DFT results

Pt2Si (space group P-62m), (10-10) surface, 16.9 Å film by DFT (r2SCAN) -> work function 5.15 eV; vs lab value: Pt2Si (I4/mmm): work function = 5.6 eV (approximate mid-value of reported values)
orthorhombic NbPSe (space group #71), (001) facet, thickness t = 18.6 Å by DFT (LDA) -> work function 5.20 eV
hexagonal tungsten mononitride (WN) (space group #194), (10-10) facet, thickness t = 9.8 Å by DFT-PBEsol -> work function 4.95 eV; vs lab value: WN (phase not stated): work function = 5 eV (capacitor top electrode material)
W2MoSi6 (space group C222), (001) surface, 19.8 Å film by WC -> work function 4.22 eV
orthorhombic CuCoSi2 (space group #31), (100) facet, thickness t = 6.8 Å by DFT (LDA) -> work function 4.93 eV
tetragonal Sn3Au (space group #123), (110) facet, thickness t = 4.2 Å by DFT (LDA) -> work function 4.94 eV
trigonal Ge3Si3C2 (space group #156), (11-20) facet, thickness t = 6.7 Å by DFT-PBEsol -> work function 4.43 eV
tetragonal Al5NiPt2Ru2 (space group #99), (110) facet, thickness t = 8.7 Å by DFT-PBE -> work function 4.79 eV
NiSbS (space group P213), (001) surface, 11.7 Å film by DFT-PBEsol -> work function 4.69 eV
tetragonal ZrTiN2 (space group #123), (110) facet, thickness t = 11.0 Å by DFT (r2SCAN) -> work function 2.30 eV
rhombohedral Cu4NaSb2 (space group #166), (11-20) facet, thickness t = 4.3 Å by DFT (r2SCAN) (remark: doubtful) -> work function 4.21 eV
monoclinic WTaS4 (space group #8), isolated sheet, 2-layer slab by PBE+D3(BJ) -> work function 5.84 eV
hexagonal AuLaGe (space group #186), (11-20) facet, thickness t = 6.7 Å by DFT-PBEsol -> work function 3.85 eV
hafnium diselenide (HfSe2), Bi replacing Hf in a sheet, 1 out of 12 by DFT-PBE (remark: doubtful: the k-mesh, or the interpolation on it, may be too coarse) -> work function 5.69 eV
Al2Ga, slab cut parallel to the (001) plane, ~9 Å thick ({111} of the parent cubic lattice) by DFT (r2SCAN) -> work function 4.03 eV
orthorhombic NiPtGe2 (space group #26), (110) facet, thickness t = 12.4 Å by DFT-PBE -> work function 4.65 eV
cubic CdAuSb (space group #216), (110) facet, thickness t = 7.1 Å by DFT-PBE -> work function 4.48 eV
tetragonal Al2NiRh (space group #123), (110) facet, thickness t = 6.3 Å by revPBE -> work function 4.52 eV
Mo3WSe2Te6, neutral vacancy on the Mo sublattice (next to 2 Mo, 1 Se and 5 Te) in a sheet, 24-atom supercell by vdW-DF-C09 (remark: doubtful) -> work function 5.06 eV
full-Heusler Ga2IrLi, (110) facet, thickness t = 8.5 Å by optB86b-vdW -> work function 4.43 eV
ZrWC2, (11-20) film, about 9 Å thick (on the ordered crystal's own axes) by DFT (r2SCAN) -> work function 3.80 eV
orthorhombic NbTiSi4 (space group #22), (110) facet, thickness t = 4.2 Å by DFT-PBE -> work function 4.09 eV
rhombohedral Mo2P2O (space group #166), (0001) facet, thickness t = 12.4 Å by DFT (LDA) -> work function 5.04 eV
HfZrN (space group Cmmm), (010) surface, 3.8 Å film by DFT-PBE -> work function 3.55 eV
rhombohedral GaInN2 (space group #166), (010) facet, thickness t = 9.5 Å by DFT-PBE -> work function 4.70 eV
orthorhombic IrHfSi2 (space group #31), (100) facet, thickness t = 12.1 Å by DFT-PBEsol -> work function 4.55 eV
orthorhombic Ni2FeMn (space group #47), (110) facet, thickness t = 6.0 Å by DFT-PBEsol (remark: not the ground state) -> work function 4.85 eV
dicopper antimonide (Cu2Sb), slab cut parallel to the (001) plane, slab thickness of about 12 Å by rev-vdW-DF2 -> work function 4.69 eV
hexagonal palladium silicide (Pd2Si) (space group #189), (10-10) facet, thickness t = 11.1 Å by DFT (r2SCAN) -> work function 4.76 eV; vs lab value: Pd2Si (P-62m): work function = 5.1 eV (approximate mid-value of reported values)
SnGa3, slab cut parallel to the (010) plane, ca. 8 Å thick, in the ordered crystal's own setting, outermost Sn sites occupied by Zn by DFT-PBE -> work function 4.18 eV
orthorhombic TiHfGe2 (space group #38), (010) facet, thickness t = 7.6 Å by DFT-PBEsol -> work function 3.92 eV
monoclinic Co2GeSi (space group #4), (100) facet, thickness t = 9.1 Å by DFT (LDA) -> work function 4.80 eV